Calculated properties

AM05 predicts that Ca2Mg3Cu in R-3m has a volume of 24.6 Å³ per atom. PBEsol gives CsRb3Pb4I12 in Pm a formation energy of -1.19 eV per atom. TM gives A15 Nb3Ge in Pm-3n (+1.5% uniaxial strain along [110]) a density of states within about 0.2 eV of the Fermi level of 1.346 states/eV per atom, an energy relative to the unstrained cell of 1.079 meV/atom and a uniaxial stress, positive in tension of 2.366 GPa. MACE-MPA-0 (machine-learned potential) gives W3In in Pm-3n a bulk modulus of 260 GPa. r2SCAN gives ordered Sn0.375Ge0.625 in P-4m2 (+1.5% biaxial strain in the (110) plane) (remark: without LO-TO splitting) a highest zone-center phonon of 253 cm⁻¹. MACE-MPA-0 (machine-learned potential) predicts that Nb6Mo in C2/m has a volume of 17.8 Å³ per atom. r2SCAN gives HfZrIn in P4/nmm a density of 9.206 g/cm³, a mean distance to the nearest neighbour of 2.993 Å, a lattice constant a of 4.210 Å, a lattice constant c of 7.826 Å and a mean distance from the In site to its 9 nearest neighbours of 3.029 Å. HSE06 predicts that RbCO3 in R-3c has an elastic constant C44 of 5.99 GPa, a Poisson's ratio (Hill average) of 0.358, a longitudinal speed of sound in a polycrystal of 2.923 km/s, a transverse speed of sound in a polycrystal of 1.375 km/s and an elastic Debye temperature of 167.5 K. PBEsol predicts that Y3In2Ag in P-3m1 has a longitudinal speed of sound in a polycrystal of 3.863 km/s, a transverse speed of sound in a polycrystal of 1.892 km/s and an elastic Debye temperature of 216.6 K. SevenNet-l3i5 (machine-learned potential) predicts that Be3CdSeTe3 in R3m has a bulk modulus of 44 GPa. r2SCAN predicts that V5Mo2 in I4/mmm (at 5 GPa) has a lattice constant a of 3.015 Å, a lattice constant c of 20.88 Å, a density of 7.818 g/cm³, a mean distance to the nearest neighbour of 2.594 Å, a shortest distance from Mo to its first shell of neighbours of 2.607 Å and a longest distance from Mo to its first shell of neighbours of 2.624 Å. PBEsol+DMFT predicts that YTiSe in P4/nmm has a largest lasting moment of a d shell in the paramagnet of 0.611 μB, a largest instantaneous moment of a d shell of 1.730 μB and a mass enhancement of the quasiparticles of 1.689.